DFT results

compound & system & theory & remark & increase in Gibbs energy at 25 °C across the pair of points setting the barrier in ωB97M-V [kJ/mol] \\
\hline
Si–O bond cleavage in Si(OSiH$_{3}$)(OH)$_{2}$-OSiH$_{3}$ (a cluster model of SiO$_{2}$) by HF$_{2}$⁻ in aqueous solution & 6 further explicit waters, etchant at 1 mol/L, associative path & B3LYP-D4/C-PCM & this method missed its lab check & 48.8 \\
the aqueous cleavage of the Ge-O bond of Ge(OH)3-OGe(OH)3 (a cluster model of GeO2) by F⁻ & 4 further explicit waters, etchant at 1 mol/L, associative path & B3LYP-D4/C-PCM & this method missed its lab check & 48.5 \\
Si-H oxidation at an edge Si(OH)-H site of an H-terminated Si₁₀ cluster model of Si(100), by aqueous H$_{2}$O$_{2}$/NH$_{3}$ & 3 further explicit waters, etchant at 1 mol/L, its parts already together, multistep oxidation & B3LYP-D4/C-PCM & this method missed its lab check & 73.9 \\
Si-H oxidation of SiH(OH)$_{2}$-H by HO$_{2}$⁻(aq) & 3 further explicit waters, etchant at 1 mol/L, multistep oxidation & B3LYP-D4/C-PCM & this method missed its lab check & 62.4 \\
the aqueous oxidation of the Cd-S bond of Cd(OH)(H2O)2-SH (a cluster model of CdS) by Br2 & 3 further explicit waters, etchant at 1 mol/L, multistep oxidation & B3LYP-D4/C-PCM & this method missed its lab check; the metal has fewer neighbors than in many solids, so may react far more easily than its film; the metal may hold too few waters; ωB97M-V's barriers on metals are below measured ones & 51.0 \\
Si–Ge bond cleavage in SiH(GeH$_{3}$)F-GeH$_{3}$ (a cluster model of SiGe) by OH⁻ in aqueous solution & 3 further explicit waters, etchant at 1 mol/L, associative path & B3LYP-D4/C-PCM & this method missed its lab check; ωB97M-V's barriers for Ge and SiGe are far above those from measured etch rates & 36.7 \\
Si-H bond oxidation by aqueous HO$_{2}$⁻ (SiGe cluster model SiH(GeH$_{3}$)(OH)-H) & 3 further explicit waters, etchant at 1 mol/L, multistep oxidation & B3LYP-D4/C-PCM & this method missed its lab check & 61.2 \\
hydrolytic Si–O cleavage facilitated by aqueous F⁻ in a Si(OSiH$_{3}$)$_{3}$-OH cluster representing SiO$_{2}$ & 3 further explicit waters, etchant at 1 mol/L, associative path & B3LYP-D4/C-PCM & this method missed its lab check & 81.4 \\
rupture of the Si–N linkage upon H₂F₃⁻ attack on Si(OH)₃–NHSi(OH)₃ (a molecular model of silicon nitride) in aqueous media & 3 additional explicit H₂O, etchant at 1 mol L⁻¹, associative reaction path & B3LYP-D4/C-PCM & this method missed its lab check; ωB97M-V's Si-N barriers are far below those from measured etch rates & 40.1 \\
attack of aqueous F⁻, accompanied by NH$_{4}$⁺, on SiGe (modeled by the SiH(GeH$_{3}$)$_{2}$-GeH$_{3}$ cluster) with rupture of the Si–Ge bond & 3 further explicit waters, etchant at 1 mol/L, its parts already together, associative path & B3LYP-D4/C-PCM & this method missed its lab check; ωB97M-V's barriers for Ge and SiGe are far above those from measured etch rates & 113.6 \\
HF$_{2}$⁻-induced Ge–Ge cleavage of GeH$_{2}$(GeH$_{3}$)-GeH$_{3}$ in water (cluster model for Ge) & 4 further explicit waters, etchant at 1 mol/L, direct path with no adduct & B3LYP-D4/C-PCM & this method missed its lab check; rough, as its top isn't a saddle; ωB97M-V's barriers for Ge and SiGe are far above those from measured etch rates & 152.2 \\
Ge-H cleavage, GeH(SiH$_{3}$)$_{2}$-H cluster for SiGe, HF$_{2}$⁻ with NH$_{4}$⁺, aqueous & 3 further explicit waters, etchant at 1 mol/L, its parts already together, direct path with no adduct & B3LYP-D4/C-PCM & this method missed its lab check; ωB97M-V's barriers for Ge and SiGe are far above those from measured etch rates & 134.8 \\
the aqueous cleavage of the Si-H bond of SiH2(SiH3)-H (a cluster model of silicon) by F⁻ with NH4⁺ & 3 further explicit waters, etchant at 1 mol/L, its parts already together, associative path & B3LYP-D4/C-PCM & this method missed its lab check & 106.4 \\
HF$_{2}$⁻-induced Ge–Ge cleavage of Ge(OH)$_{2}$F-GeH$_{3}$ in water (cluster model for Ge) & 3 further explicit waters, etchant at 1 mol/L, associative path & B3LYP-D4/C-PCM & this method missed its lab check; B3LYP-D4 and ωB97M-V disagree, so the saddle may be misplaced; ωB97M-V's barriers for Ge and SiGe are far above those from measured etch rates & 172.7 \\
the aqueous cleavage of the Si-C bond of SiF3-CH3 (a cluster model of a low-k organosilicate) by water & 1 further explicit water, in pure water, associative path & B3LYP-D4/C-PCM & this method missed its lab check & 172.1 \\
hydrolysis of the Si–C bond of Si(OH)$_{3}$-CH$_{3}$ (a low-k organosilicate cluster model) in aqueous solution & no further explicit waters, etchant at 1 mol/L, direct path with no adduct & B3LYP-D4/C-PCM & this method missed its lab check & 227.7 \\